Computed values

With r²SCAN, we obtain for Ni2CuAl4 [Amm2] an electronic density of states near the Fermi level (within about 0.2 eV) of 0.335 states/eV per atom. With r²SCAN, we obtain for a NbRbCs₂OF₅(1 0 0) slab [I4mm] (film thickness 13.3 Å) (remark: doubtful: the average over energy may be far from the value at the Fermi level itself, and can even change the other way) an electronic density of states near the Fermi level (within about 0.2 eV) of 0.611 states/eV per atom. With PBEsol, we obtain for TaNbW2 [F-43m] a Poisson's ratio (Voigt–Reuss–Hill average) of 0.352. With PET-MAD-S 1.6 (machine-learned potential), we obtain for a TaHfN₂(101̄0) slab [P3̄m1] (film thickness 10.3 Å) a surface energy γ of 0.70 J m⁻². With r²SCAN, we obtain for Ga₃In₂P₂Sb₃ [Cm] a lattice constant a of 14.12 angstrom, a unit-cell parameter b of 4.262 angstrom and a unit-cell parameter c of 10.37 angstrom. Calculations on the (010) surface of BaCuBiTe3 [P21/m] (13.2 Å film) with HSE06 yield a calculated E_gap of 1.45 eV. With PBEsol, we obtain for a Zn₃Zr₂(1 0 0) slab [Fdd2] (film thickness 9.3 Å) a work function φ of 3.85 eV. Calculations on Rb2KTcO4 [I-4] with PBEsol (remark: doubtful) yield a harmonic average of the effective mass of holes over crystal directions of 5.480 m_0. Calculations on S substituting for P (site 1 of 4) in Al8P5Sb3 [Amm2] (1 in 20) with HSE06 yield a calculated energy gap between occupied and unoccupied states of 0.000 eV. With HSE06, we obtain for a MnCoS₃(0 1 0) slab [P2₁/m] (film thickness 8.2 Å) an electronic density of states near the Fermi level (within about 0.2 eV) of 0.155 states/eV per atom, a spin polarisation near the Fermi level of 99.92 % and a highest spin moment of any atom of 3.339 μ_B. Calculations on PtSnTi₂Se₈ [C2/m] with rev-vdW-DF2 yield an electronic density of states near the Fermi level (within about 0.4 eV) of 0.310 states/eV per atom. Calculations on a neutral Pd-on-La antisite (6-fold site) in LaPd4B [P6/mmm] (36-atom cell) with r²SCAN+SOC yield an electronic density of states near the Fermi level (within about 0.4 eV) of 0.362 states/eV per atom. With optB86b-vdW, we obtain for an ordered InP₀.₅As₀.₅(0 1 0) slab [Pmc2₁] (film thickness 21.9 Å) (remark: doubtful: it includes the strain energy of another functional's geometry) a surface energy γ of 0.57 J m⁻². Calculations on Ni6AlTe2 [Cm] with LDA yield an electronic density of states near the Fermi level (within about 0.4 eV) of 0.777 states/eV per atom. With PBEsol, we obtain for the (100) surface of CaCu2O3 [Pmmn] (8.1 Å film) a calculated E_gap of 0.42 eV. Calculations on a NbLa₂MgO₆(112̄0) slab [R3̄] (film thickness 5.7 Å) with PBEsol yield a calculated direct band gap of 0.227 eV. With HSE06, we obtain for BiInAu [P3m1] an electronic density of states near the Fermi level (within about 0.4 eV) of 0.349 states/eV per atom. Calculations on TaZr₂Ge₂ [P4/mbm] with r²SCAN yield a lattice constant a of 6.969 angstrom, a unit-cell parameter c of 3.781 angstrom, a D_calc of 9.200 g/cm^3, an average nearest-neighbour interatomic distance of 2.657 angstrom and a minimum nearest-neighbour distance of 2.569 angstrom. With HSE06, we obtain for a neutral magnesium self-interstitial (Mgᵢ) in MgGeNb₂O₈ [Cm] (cell size N_atoms = 36) (remark: doubtful: two programs disagree under PBEsol) a calculated widest band gap in the vicinity of the Fermi level of 3.466 eV, a total spin moment per cell of 0.000 μ_B and a highest spin moment of any atom of 0.441 μ_B. Calculations on SrCa2Nb3O9 [P-3m1] with optPBE-vdW (remark: doubtful: the cell and its end members may not have kept one structure) yield an energy of mixing ΔE_mix (reference states: SrNbO₃ and CaNbO₃, both in space group Pm3̄m) of 0.503 meV per atom. With r²SCAN, we obtain for substitutional palladium on the silver site (PdAg) (site 1 of 3) in Cu₂Ag₅ [R3̄m] (1 out of 20) a lattice constant a of 2.834 angstrom, a unit-cell parameter c of 47.22 angstrom, an avg. dopant–NN distance (12 neighbors) of 2.858 angstrom and a lattice volume change on a per-atom basis of -0.667 %. Calculations on Li6Be3Si2Ge [Imm2] with r²SCAN yield a harmonic average of the effective mass of holes over crystal directions of 0.116 m_0, a Hill shear modulus of 62.42 GPa, a Hill-averaged Young's modulus of 141.5 GPa, a max. Γ phonon freq. (computed cell) of 509.5 1/cm, an energy of mixing ΔE_mix (reference states: Li₂BeSi and Li₂BeGe, both in space group F4̄3m) of -0.057 meV per atom and a Poisson's ratio (Voigt–Reuss–Hill average) of 0.134. Calculations on a neutral molybdenum-site vacancy (VMo) (next to 3 S and 3 Se) in Mo₂WS₃Se₃ [P3m1] (36-atom host supercell, chemical potentials taken from the elemental phases) with r²SCAN+D3(BJ) yield a defect formation energy of 6.06 eV. Calculations on Pt10GeSi4 [C2/m] with r²SCAN yield a lattice constant a of 20.66 angstrom, a unit-cell parameter b of 5.591 angstrom, a unit-cell parameter c of 4.104 angstrom and a β (conventional cell) of 97.12 degrees. With r²SCAN, we obtain for the (001) surface of Co4Ni [Immm] (18.3 Å film) an electronic density of states near the Fermi level (within about 0.2 eV) of 0.906 states/eV per atom, a spin polarisation near the Fermi level of -69.64 % and a highest spin moment of any atom of 1.964 μ_B. Calculations on Ca substituting for Y (16-fold site) in Y3Ru3Ga8 [C2/m] (1 in 6) with PBEsol yield an electronic density of states near the Fermi level (within about 0.4 eV) of 0.524 states/eV per atom. With r²SCAN+SOC, we obtain for W substituting for Ge in GeS2 [P42/nmc] (1 in 8) a calculated energy gap between occupied and unoccupied states of 0.000 eV. With HSEsol, we obtain for a PtMo(1 1 0) slab [Pmma] (film thickness 7.0 Å) a calculated E_gap of 0.00 eV. Calculations on VZr₂C [P6₃/mmc] with HSE06 yield a calculated E_gap of 0.00 eV. With MS-B86bl, we obtain for InSrBa₂ [I4̄] (remark: doubtful: it includes the strain energy of another functional's geometry) a formation energy of -0.20 eV atom⁻¹. With HSEsol, we obtain for an In₂Ir₂Sr(1 0 0) slab [P4/nmm] (film thickness 4.5 Å) a work function φ of 3.15 eV. Calculations on a neutral Al-on-Ge antisite in Ni9AlGe2 [P4/mmm] (48-atom cell, from the pure elements) with r²SCAN+rVV10 (remark: doubtful: it includes the strain energy of another functional's geometry) yield a defect formation energy of -0.59 eV.